DFT results

- SiC [F-43m], interstitial Na at the perfect screw dislocation, Burgers vector 1/2⟨110⟩, line along ⟨110⟩, core structure: glide set, reconstructed with a double period, one defect per 12.3 Å of line: HSE06 on r²SCAN geometries (remark: the same calculation in r2SCAN missed its lab check in Si) defect–dislocation interaction energy, attraction counted as positive, Fermi energy 0.49 eV above the valence band edge 4.16 eV, defect–dislocation interaction energy, attraction counted as positive, Fermi energy 2.23 eV above the valence band edge 4.58 eV
- GaN [P63mc], Ni_Ga at the perfect basal screw dislocation, Burgers vector 1/3⟨11-20⟩, line along ⟨11-20⟩, core structure: shuffle set, in the middle of a six-membered ring, one defect per 12.7 Å of line: r2SCAN (remark: this method missed its lab check in Si) E_b to the dislocation (E_b > 0 attractive), E_F at midgap, q_core = -1, q_bulk = 0 0.60 eV, E_b to the dislocation (q = 0, E_b > 0 attractive) 0.44 eV, E_b to the dislocation (q = -1, E_b > 0 attractive) 0.93 eV